rhombohedral InBa2SbO6 (R-3, #148), on the lattice of Ba2BiSbO6 | DFT (r2SCAN) | calculated E_gap: 0.6 eV
tetragonal ZnMg2O3 (I4/mmm, #139), +3% shear strain between [001] and [110] | DFT (PBEsol) | lowest q = 0 optical phonon frequency ν_opt (minus sign if imaginary): 159.0 cm-1 | average electronic part of the relative permittivity: 3.845 | directionally averaged long-wavelength refractive index: 1.961
rhombohedral CrAgS2 (R3m, #160), spins ferromagnetic | AM05 (remark: doubtful: it includes the strain energy of another functional's geometry) | ΔHf: -0.4 eV per atom
ordered W0.5Mo0.5Se2, sheet | DFT (PBEsol) | calculated E_gap: 1.6 eV